Calculated properties

We ran r²SCAN on Zr<sub>6</sub>Nb<sub>2</sub>O<sub>17</sub> (91-1) (space group C2) and found that its surface energy is 1.35 J/m².
When Zr26PtP27 (space group Fm-3m) is calculated with r²SCAN, the formation energy is -1.45 eV per atom.
When SrAl<sub>2</sub>Se<sub>4</sub> (space group Cccm) is calculated with r²SCAN, the density is 4.00 g/cm³, the energy above competing phases is -80 meV/atom and the cohesive energy is 4.20 eV/atom.
When Ca<sub>3</sub>Co<sub>16</sub>SnO<sub>32</sub> (space group R3m) is calculated with r2SCAN+U, the calculated band gap is 1.13 eV.
Experimentally, V2O5 (Pmmn) has a density of 3.4 g/cm³ (given as relative density). When alpha-V2O5 (space group Pmmn) is calculated with r2SCAN+U, the density is 3.38 g/cm³.
When Gd<sub>2</sub>Zr<sub>2</sub>O<sub>7</sub> (space group Fd-3m) is calculated with HSE, the calculated least direct gap is 4.71 eV.
In the lab, Sb2Te3 (rhombohedral, R-3m) shows a formation enthalpy of -56.5 kJ/mol, or -0.117 eV/atom (298 K). We ran r2SCAN+rVV10 on Sb<sub>2</sub>Te<sub>3</sub> (space group P-3m1) (non-spin-polarized) and found that its formation energy is -0.13 eV per atom.
We ran the study of adsorption in HSE06+D4 (starting from r2SCAN's structures) on the (112) surface of HfNb2Mo (space group Immm) and found that its adsorption energy of H by HSE06+D4 is -1.23 eV, its adsorption energy of N by HSE06+D4 is -3.17 eV and its adsorption energy of H less that of N by HSE06+D4 is 1.94 eV.
We ran r²SCAN on NdPt<sub>2</sub>Zn<sub>9</sub> (space group I4<sub>1</sub>/amd) and found that its volume is 15.9 Å³ per atom.
When ZrSbSe (space group Immm) is calculated with r2SCAN+rVV10, the shear modulus is 53 GPa and the Young's modulus is 132 GPa.
We ran HSEsol on CuZn<sub>2</sub>GaTe<sub>4</sub> (space group I-42m) and found that its calculated least direct gap is 1.74 eV, its calculated band gap with spin-orbit coupling is 1.48 eV, its density is 5.89 g/cm³ and its energy above competing phases is 3 meV/atom.
When Sc<sub>5</sub>GeTe<sub>4</sub> (space group I4/m) is calculated with r2SCAN+rVV10, the density is 5.50 g/cm³, the energy above competing phases is 24 meV/atom, the cohesive energy is 4.81 eV/atom and the states at Fermi level is 0.61 per eV per atom.
We ran r²SCAN on Li<sub>5</sub>YS<sub>4</sub> (001) (space group P2/m) and found that its surface energy is 0.38 J/m².
When FeNi<sub>3</sub>Be<sub>2</sub> (space group P4/mmm) is calculated with r²SCAN, the mean energy of a set of vacancies is 1.75 eV.
When Sc<sub>2</sub>Mn<sub>3</sub>Ir (space group C2/m) is calculated with r²SCAN (remark: the magnetic order is undecided), the magnetic moment is 0.39 μB per atom.
We ran r2SCANh on Cs<sub>3</sub>In<sub>2</sub>I<sub>7</sub> (space group C2/m) and found that its calculated band gap is 2.62 eV.
When the (201) surface of SrAg2Bi2 (space group P4/nmm) is calculated with r2SCAN+rVV10, the work function is 3.74 eV.
Experimentally, Gd2O3 (C2/m) has a density of 8220 kg/m³ (monoclinic). When monoclinic Gd<sub>2</sub>O<sub>3</sub> is calculated with r²SCAN, the density is 8.32 g/cm³, the energy above competing phases is 21 meV/atom and the cohesive energy is 7.01 eV/atom.
We ran r2SCAN, harmonic on ErTiGe (space group P4/nmm) and found that its lowest optical phonon at Γ (negative if imaginary) by r2SCAN is 89 cm⁻¹, its highest phonon at Γ without the LO shift by r2SCAN is 260 cm⁻¹, its lowest phonon among the waves that double the cell (negative if imaginary) by r2SCAN is 54 cm⁻¹, its most imaginary phonon (negative, or 0 if there is none) by r2SCAN is 0 cm⁻¹, its top of the phonon spectrum by r2SCAN is 264 cm⁻¹ and its mean phonon frequency by r2SCAN is 159 cm⁻¹.
We ran r²SCAN on the (100) surface of Sr3SiO (space group Pnma) (remark: on (100), C next to Sr, H to O) and found that its energy of CH4's fragments side by side in r2SCAN is 0.53 eV.
We ran r2SCAN+rVV10 on Li<sub>2</sub>CdGeS<sub>4</sub> (space group Pmn2<sub>1</sub>) and found that its density is 3.24 g/cm³, its energy above competing phases is -11 meV/atom and its cohesive energy is 3.61 eV/atom.
When Cd<sub>3</sub>V<sub>2</sub>O<sub>8</sub> (space group Pmc2<sub>1</sub>) is calculated with r²SCAN, the formation energy is -2.01 eV per atom.
We ran the study of a defect (r2SCAN+rVV10, against HSE06's band edges) on interstitial hydrogen in Pb<sub>2</sub>Ti<sub>3</sub>O<sub>8</sub> (space group C2/m) and found that its defect's formation energy in mid-gap, under the growth that favours it is 0.61 eV.
We ran r²SCAN on interstitial carbon in L12 ScAl<sub>3</sub> (space group Pm-3m) and found that its binding energy of one added C atom is -1.13 eV, its volume that one added C atom takes up is 8.0 Å³ and its change of the cell's net moment with one C atom added is 0.00 μB.